Computed values

Calculations on the (001) surface of CsRu3O6 (P21/m) with DFT-r2SCAN yield a surface energy per unit area of 0.3 J/m².